formula	space group	case	theory	remark	result
rhombohedral Sr₂SeBr₂	R3̄m	two-dimensional crystal, 1-layer	r²SCAN+D3(BJ)	-	cleavage energy Ecl 0.17 J/m^2
monoclinic ZnSr₂O₃	C2/c	(001)-oriented surface, 11.8 Å thick	optB88-vdW	doubtful: it includes the strain energy of another functional's geometry	surface energy 1.22 J/m^2
hexagonal SnZrScC	P6̄m2	(112̄0)-oriented surface, 5.0 Å thick	DFT (LDA)	-	theoretical band-gap energy 0.00 eV
tetragonal Ag₂BeSiSe₄	I4̄	Mn_Ag center (site 1 of 2), doped with 10% manganese	PBEsol+DMFT	-	maximum long-time d-shell magnetic moment in the paramagnetic phase 3.899 μ_B; largest unscreened (instantaneous) d-shell local moment 3.942 μ_B
trigonal PtAgRbF₆	P312	-	HSE12s	-	theoretical largest gap near EF 4.572 eV; theoretical HOMO-LUMO gap 4.572 eV
tetragonal SnCu₈	I4/mmm	(001)-oriented surface, 3.7 Å thick	DFT-PBEsol	-	surface energy 1.53 J/m^2
orthorhombic AuPd	Pmma	Pd_Au⁰ center, supercell of 32 atoms, under gold-rich conditions	DFT-PBEsol	-	defect formation enthalpy ΔHf 0.36 eV
rhombohedral SrBa₃O₃	R3m	-	DFT (r2SCAN)	-	theoretical band-gap energy 0.44 eV
tetragonal AuY₂Si₂	P4/mbm	-	PET-OMAD-S (machine-learned potential)	without LO-TO splitting	maximum zone-center phonon frequency (no LO-TO splitting) 393 cm⁻¹
BaMnAs2O8	C2/m	(110) surface, 8.9 Å film	PBEsol+U	not the ground state	highest spin magnetic moment among all atomic sites 2.738 μ_B
tetragonal Bi₄Ag₃MgSr₂	P4̄m2	Vac_Ag⁰ center (4-fold site), 30 atoms per supercell, pure elements as reference	hybrid DFT (HSE06)	doubtful: it includes the strain energy of another functional's geometry	defect formation enthalpy ΔHf 0.09 eV
rhombohedral ZnMgLi₂N₂	R3m	Vac_Mg⁰ center, supercell of 24 atoms	hybrid DFT (HSE06)	-	theoretical largest gap near EF 2.540 eV; theoretical HOMO-LUMO gap 0.000 eV